{"compound": "Bi2Ni3Te2", "system": "(001) film, roughly 12 angstroms thick, using the ordered phase's crystallographic axes", "method": "HISS", "density of states within about 0.2 eV of the Fermi energy [states/eV per atom]": 0.447}
{"compound": "AgMg6Rh", "space_group": "I4/mmm", "system": "(100) surface plane, 6.8 Å thick film", "method": "r2SCAN", "average distance from each atom to its closest neighbor [angstrom]": 2.773, "distance between the top and bottom atomic planes of the slab [angstrom]": 4.897, "minimum nearest-neighbour distance [angstrom]": 2.590}